Calculated properties

According to r²SCAN, AgCuAu6Sc4 (space group I4mm) (remark: without LO-TO splitting) has an ω_max(Γ) of 242 cm-1.

At the HSE06+BSE level, AlB2N3 (space group Imm2) (-1.5% uniaxial strain along [010]) shows a refractive index n at 589 nm with electron-hole interaction of 2.161.

According to r²SCAN, B2PSb (space group P-4m2) (on the lattice of B2PAs) has a theoretical band gap Eg of 0.52 eV.

At the AM05 level, CuAuLa2Ge2 (space group P3m1) shows an atomic volume of 22.2 Å3/atom.

At the rVV10 level, CoAsO4 (space group C2/m) (at 4 GPa) shows a wavenumber of the lowest-lying optical phonon at the Brillouin zone centre (negative if imaginary) of 216.9 cm-1.

According to GGA-PBEsol, TaMgN2 (space group R-3m) has a density of 9.421 g/cm^3, an average nearest-neighbor distance of 2.165 angstrom, a unit cell dimension a of 3.033 angstrom, a c of 15.49 angstrom and an average of the 6 shortest interatomic distances from the Mg site of 2.195 angstrom.

At the GGA-PBEsol level, Li2GeSe3 (space group Cc) (remark: doubtful) shows a CBM effective mass of 0.35 m₀.

According to PET-OMat-S (machine-learned potential), K2NiF4-type Ca2SiO4 (+1% biaxial strain in the (100) plane) (remark: without LO-TO splitting) has an ω_max(Γ) of 720 cm-1.

According to rVV10, Mo2WSTe3Se2 (space group Cm) has an atomic volume of 23.9 Å3/atom.

According to r2SCAN+SOC, Ag4Au (space group I4/m) has a D(E) averaged from about 0.2 eV below to about 0.2 eV above EF of 0.253 states/eV per atom.

At the GGA-PBEsol level, Zn2InGa (space group P4/mmm) shows a D(E) averaged from about 0.2 eV below to about 0.2 eV above EF of 0.351 states/eV per atom.

At the rSCAN level, Ba2Rh2Si3Ge3 (space group C2) shows a theoretical band gap Eg of 0.00 eV.

At the B3LYP level, CsIrS2 (space group P63/mmc) shows a theoretical band gap Eg of 2.61 eV.

At the PBEsol+DMFT level, Heusler GaCo2Fe (+1.5% uniaxial strain along [111], other dimensions held) shows a highest long-lived on-site d-electron moment in the paramagnetic (PM) phase of 2.616 μB and a highest instantaneous on-site magnetic moment of the d electrons of 2.813 μB.

At the rev-vdW-DF2 level, WTaCSe2 (space group P3m1) shows a wavenumber of the lowest-lying optical phonon at the Brillouin zone centre (negative if imaginary) of 103.5 cm-1.

According to PET-MAD-S 1.6 (machine-learned potential), InRu3Zr2 (space group P4/mmm) (remark: without LO-TO splitting) has an ω_max(Γ) of 259 cm-1.

At the r²SCAN level, Au4Mo (space group R-3m) shows a D(E) averaged from about 0.2 eV below to about 0.2 eV above EF of 0.538 states/eV per atom.

According to GGA-PBEsol, V2Tl (space group I4/mmm) has an atomic volume of 15.9 Å3/atom.

At the r²SCAN level, Zn5HgS4Te2 (space group R3) (+3% shear strain between [11-20] and [0001]) (remark: without LO-TO splitting) shows an ω_max(Γ) of 313 cm-1.

According to DFT-LDA, HgZnSn2Sb4 (space group I-4) (remark: without LO-TO splitting) has an ω_max(Γ) of 198 cm-1.

According to r²SCAN, LaBaNaI6 (space group P3) has a formation enthalpy of -1.95 eV/atom.

At the r²SCAN level, AuBaSi3 (space group I4mm) shows an electrical resistivity at 300 K of 19.0 uOhm cm.

According to HSE06+BSE, AlSnCsF6 (space group P1) has a binding energy Eb of the lowest-energy direct exciton of 1.475 eV, a lowest bright exciton energy of 4.598 eV and a refractive index n at 589 nm with electron-hole interaction of 1.736.

According to r²SCAN, Os2AlInO8 (space group P-1) has a D(E) averaged from about 0.4 eV below to about 0.4 eV above EF of 0.266 states/eV per atom, a spin polarisation of the electronic states near the Fermi level of -3.81 % and a maximum spin magnetic moment on a single atom of 1.291 μB.